Calculated properties

[HSE06] SrLa2AlC (space group P4/mmm): theoretical electronic band gap = 0.00 eV
[RS-DDH] lutetium silver selenide LuAgSe2 (space group P2/m): theoretical electronic band gap = 2.32 eV